Computed values

substitutional Mo on Si sites at the Σ11 (113)[1-10] symmetric tilt grain boundary of fluorite-type CoSi2, A = 0.94 nm² per solute by r2SCAN meta-GGA (remark: not checked against measurements; the host has moments that may be an artifact; the fracture surfaces are metastable) → free-surface minus interface segregation energy per solute atom (Rice-Wang, negative = embrittling), with the solute at its as-cleaved surface site 0.54 eV, change in the Griffith work of interfacial separation due to the solute (solute left at the site where cleavage finds it) 0.09 J m-2, E_seg^FS (substitutional in bulk CoSi2 → as-cleaved surface site, negative = bound) 0.27 eV
the reaction MoN* → Mo* + N* on Mo(110) by rev-vdW-DF2 (remark: this method missed its lab check) → reaction barrier measured from the adsorbed reactant 0.52 eV
2-atom Ag cluster on H-covered Si(100)-(2×1), each dimer atom bearing one H, unreacted with the surface by HSE06+D3(BJ)//r2SCAN+rVV10 (remark: the same calculation in r2SCAN+rVV10 missed its lab check) → energy of the heaped or upright form less the flat-lying form 0.23 eV
amorphous In-Ga-Zn oxide (In:Ga:Zn = 2:1:2), In atom (bonded to 6 O; 3.27 Å from the defect) at interstitial H (charge -1; as H on metal; nearest metals In at 1.8 Å, In at 2.0 Å, In at 3.0 Å, Ga at 3.0 Å and Zn at 3.2 Å) by LAK on r2SCAN geometries (remark: such values missed their lab check, which had only other elements; a learned potential made the glass; usually not the lowest form at this charge) → ¹¹⁵In quadrupolar coupling constant C_Q -154 MHz
Ti(C6H6)2(ads) on TiSi2(021) (C49 structure, Si termination, a < c < b) by RPBE//rev-vdW-DF2 (remark: the same calculation in rev-vdW-DF2 missed its lab check) → adsorbate binding energy (negative = attractive) 0.12 eV, formation energy referenced to solid Ti and gas-phase CH4 and H2 14.57 eV
gaseous SiH3(OCH2CF3), name: (2,2,2-trifluoroethoxy)silane by PBE0-D3(BJ)//ωB97X-D3(BJ) (remark: not checked against measurements; the ion is at best metastable) → EA (adiabatic) -0.52 eV, first VDE of the corresponding monoanion 1.26 eV
tetragonal (P42/nmc) phase of ZrO2 with cation-site Sc on 3.12% of cation sites and anion-site F on 1.56% of anion sites, σ = 0, single SQS configuration, Zr31ScO63F by r2SCAN+rVV10 → CN_eff(Sc) 6.1, mean bond length around Sc 2.131 Å, CN_eff(Zr) 6.7, mean bond length around Zr 2.155 Å, CN_eff(O) 3.3, mean bond length around O 2.154 Å
single adatom of Cu on Ta(110) with one quarter of its top-layer sites taken by Zn by transition-state theory on r2SCAN+rVV10 (remark: not checked against measurements; the added element's arrangement is assumed; the prefactor is assumed, and may be tenfold off) → surface exchange rate per path for the adatom at 25 °C 0.0058 s⁻¹, surface exchange rate per path for the adatom at 100 °C 5.2 s⁻¹, surface exchange rate per path for the adatom at 250 °C 12000 s⁻¹, surface exchange rate per path for the adatom at 400 °C 890000 s⁻¹
V_O containing one H in amorphous In_3Ga_1Zn_2O_x, site mean by HSE06 hybrid DFT (remark: a learned potential made the glass; not checked against measurements) → reaction energy per H atom for vacancy filling by H2 gas (negative if favourable), vacancy charge 0 empty and +1 filled, E_F at the conduction band minimum -0.57 eV, reaction energy per H atom for vacancy filling by H2 gas (negative if favourable), vacancy charge +2 empty and +1 filled, E_F at the conduction band minimum -0.15 eV
an isolated pair of neutral Tc and Ag atoms, lowest electronic state found, relative to the separate atoms by scalar-relativistic ωB97M-V (remark: not checked against measurements) → two-body interaction energy at 2.4 Å separation -1.021 eV
gas-phase electron-impact dissociative ionization e + SO2Cl → SOCl⁺ + O + 2e by ωB97M-V//ωB97X-D3(BJ) (remark: not checked against measurements) → thermodynamic threshold (T = 0 K) 13.06 eV
AlH3⁻ formation from gaseous AlH3(NH3) by electron-induced dipolar dissociation with loss of NH3⁺ by PBE0-D3(BJ)//ωB97X-D3(BJ) (remark: not checked against measurements) → thermodynamic threshold (T = 0 K) 10.69 eV
amorphous Ta2O5 with 4.7 OH per nm², reaction [C6H5N]H* + Ru(EtCp)2 → [C6H5N]Ru(EtCp)* + EtCpH (Ru(EtCp)2 = bis(ethylcyclopentadienyl)ruthenium) at a full inhibitor layer of aniline (bound by aniline + OH* → C6H6N* + H2O; 3.9 per nm²), less one molecule per cell,, 1.27 nm² cell, gas at 10 Pa by transition-state theory on ωB97M-V//r2SCAN+rVV10 (remark: not checked against measurements; crowded by its periodic images; one patch of a glass that a learned potential made; the slab has a lower form; with estimated vibrations) → log10(r_net / s⁻¹) per site at 150 °C, competing reactions neglected -28.7, log10(r_net / s⁻¹) per site at 250 °C, competing reactions neglected -23.7, log10(r_net / s⁻¹) per site at 350 °C, competing reactions neglected -20.3
W at the hcp Ru Σ7(0001) twist boundary, 0.75 solute atoms/nm² by DFT (PBEsol) (remark: the same calculation in r2SCAN missed its lab check) → min. E_seg, E(most stable segregation site) − E(most stable site in bulk Ru) -0.17 eV
Au2TiAl in Fm-3m, No. 225, (110) surface orientation, in-plane transport direction orthogonal to [1-10], no grain boundaries, purely diffuse surface scattering by RPBE + a Boltzmann size-effect model (remark: not checked against measurements; its bulk resistivity comes from a calculation that missed its lab check; the lattice has imaginary phonons at 295 K in one or more functionals) → 295 K resistivity of a square nanowire, 5 nm × 5 nm cross-section 72.0 uOhm cm, 295 K resistivity of a square nanowire, 10 nm × 10 nm cross-section 61.5 uOhm cm, 295 K resistivity of a square nanowire, 20 nm × 20 nm cross-section 56.3 uOhm cm
hydroxyl-covered (0001) face of alpha-Al2O3 with 15.3 bridged OH groups/nm², band of the bend of CH bonded to two C and Hf (mixed with the C-C stretch of CH bonded to two C; the 3rd highest in wavenumber of 8 such; one mode per cell) at the reacting site after the step O-H* + Hf(MeCp)2Me(OMe) → O-Hf(MeCp)2(OMe)* + CH4, cell area 1.4 nm² by r2SCAN+rVV10 (remark: the product may have lower forms) → band composition (share of the assigned motion) 43 %
antipolar o-Hf0.5Zr0.5O2 (Pbca) with Sn substituted at 12.5% of the cation sites, σ = 0, single SQS configuration, Hf14Zr14Sn4O64 by r2SCAN+rVV10 (remark: not checked against measurements) → calculated band-gap energy (counting any defect levels) 4.32 eV
tetragonal (P42/nmc) Hf0.5Zr0.5O2 with Dy on 12.5% of the cation sites and compensating vacancies on 3.12% of the O sites, stress-free, one quasi-random Hf14Zr14Dy4O62 cell by HSE06 on r2SCAN+rVV10 geometries (remark: not checked against measurements; the tetragonal cell is distorted, and is tetragonal only on average; nearer to cubic than to tetragonal; 4f levels left out) → highest occupied level relative to that of the polar Pca2_1 phase, aligned at the anions -0.01 eV, conduction-band-minimum shift from the polar Pca21 phase's value, anion-aligned 0.28 eV
gaseous SiH2(NiPr2), name: (diisopropylamido)dihydridosilicon by r2SCAN-D4//ωB97X-D3(BJ) (remark: not checked against measurements) → vertical ionization energy 6.75 eV, adiabatic ionisation potential (AIP) 6.12 eV, E(neutral) − E(anion) with both at the neutral equilibrium geometry 0.20 eV, EA (adiabatic) 0.96 eV, first VDE of the corresponding monoanion 1.69 eV
dissociative ionization of gaseous MoCl2Br2 into MoClBr2 + Cl⁺ + 2 e⁻ by electron impact by PBE0-D3(BJ)//ωB97X-D3(BJ) (remark: not checked against measurements) → thermodynamic threshold (T = 0 K) 16.43 eV
W(110) with 3.5×10¹⁴ I/cm² on its terrace, etch step *WI3 + *I → WI4(g) (the W is an adatom, and takes I from the terrace), 1.13 nm² surface cell by RPBE//r2SCAN+rVV10 (remark: not checked against measurements; other bonds change too; the open-shell product is less sure) → energy of reaction with the products at infinite separation 4.02 eV, energy to desorb the gaseous product 3.81 eV
β-Si3N4 in P63/m, Al on Si's site, charge 0, spin 1/2, about Cs symmetry, nucleus: Si with 4 N at 1.72 to 1.74 Å, 4.31 Å from the atom with the most spin, mean of 2 alike by HSE06 hybrid DFT → net spin within the atom's Voronoi cell 0.000 electrons
NiCp2 adsorbed on hydroxylated anatase TiO2(001), with 4.7 terminal OH per nm², associative (non-dissociative) adsorption at 0.78 nm⁻² by r2SCAN+rVV10 (remark: the gap nearly closes, so it's sensitive to the cell and method; the real surface's reconstruction is left out) → Q_Bader(adsorbate), net 0.22 e, shift in the local vacuum level above the surface upon adsorption -0.90 eV, magnitude of the net Hirshfeld spin moment on the adsorbate 1.75 μB
F⁻ formation from gas-phase PbF by electron attachment with loss of atomic Pb by PBE0-D3(BJ)//ωB97X-D3(BJ) (remark: not checked against measurements; an atom's spin-orbit lowering may be too small) → thermodynamic threshold (T = 0 K) 0.81 eV
clean (100)-oriented TiN surface, C atom (bonded to 3 H and N; one of 6 alike) of intact adsorbed ZrCp(NMe2)3, adsorbate coverage of 0.86 per nm² by r2SCAN ΔSCF on r2SCAN+rVV10 geometries (remark: its lab check passed, but had no case like this) → C 1s binding energy (referenced to the Fermi level, calibrated to one measured line) 286.31 eV
freestanding (001)-oriented ZrO2 thin film 8 cation layers thick, cut from the ferroelectric orthorhombic Pca2_1 phase, [001] polar axis, two-sided H2O adsorption, 2 per side per 27 Å² cell, sides defined by the as-cut polarization by r2SCAN+rVV10 (remark: not checked against measurements; the film left that phase as it relaxed, and what it became depends on the search) → mean cation q_Bader (cation layer 7 from the +P face) 2.67 e, mean cation q_Bader (cation layer 8 from the +P face) 2.69 e
Cu2O(100) with a bridging OH density of 5.6 nm⁻², as a model of the native oxide on Cu, reaction O-H* + AlMe2(OiPr) → O-AlMe2* + iPrOH (AlMe2(OiPr) = isopropoxodimethylaluminium), supercell area 1.43 nm², p_gas = 10 Pa by transition-state theory on optB88-vdW//r2SCAN+rVV10 (remark: r2SCAN+rVV10 missed its lab check on sticking probabilities; includes a rearrangement of the surface) → Arrhenius activation energy of the reaction from the adsorbed state at 250 °C 0.43 eV, base-10 logarithm of the unimolecular rate constant from the adsorbed state in s⁻¹ at 250 °C 9.3
ZnTe, substitutional Cd impurity at the Zn site (Cd_Zn), uncharged by PBEsol (partly with r2SCAN force constants) + T-matrix and Boltzmann transport (remark: the same calculation in r2SCAN missed its lab check; a lower structure may have been missed; this charge state may not be the stable one) → k_L (300 K, defect conc. 1e17 cm⁻³) 21.6 W/(m K), κ_ph (T = 300 K, n_def = 1 × 10¹⁸ cm⁻³) 21.5 W/(m K), phonon thermal conductivity at 300 K and a defect density of 1 × 10¹⁹ cm⁻³ 20.7 W/(m K), lattice thermal conductivity at 300 K for a defect concentration of 1 × 10²⁰ cm⁻³ 16.4 W/(m K), lattice thermal conductivity at 300 K for a defect concentration of 1 × 10²¹ cm⁻³ 8.47 W/(m K)
a-SiO2 with an OH site density of 4.1 sites/nm², reaction O-H* + Ru(EtCp)(NC4H4) → O-Ru(NC4H4)* + EtCpH (Ru(EtCp)(NC4H4) = (ethylcyclopentadienyl)(pyrrolyl)ruthenium), 1.45 nm² supercell by optB88-vdW//r2SCAN+rVV10 (remark: r2SCAN+rVV10 missed its lab check on barriers; a lower path may exist; one patch of a glass that a learned potential made; the reference surface relaxed to a lower form; the slab has a lower form) → E_TS relative to the separated reactants -0.03 eV
gas-phase electron-impact dissociative ionization e + InHFCl → InHF⁺ + Cl + 2e by B2GP-PLYP-D3(BJ)//ωB97X-D3(BJ) (remark: not checked against measurements) → thermodynamic threshold (T = 0 K) 11.55 eV
SiBrCH3(ads) → SiCH3(ads) + Br(ads) on Si-terminated tetragonal WSi2(112) by rev-vdW-DF2 (remark: this method missed its lab check) → reaction barrier measured from the adsorbed reactant 0.21 eV
gaseous Zn(NEt2)2⁻, doublet, anion of: bis(diethylamido)zinc by ωB97X-D3(BJ) (remark: the ion is at best metastable) → stockholder (Hirshfeld) charge on Zn 0.15 e, Hirshfeld charge on each diethylamido ligand -0.57 e, net Hirshfeld spin population at the Zn site 0.66, Hirshfeld spin population on each diethylamido ligand 0.17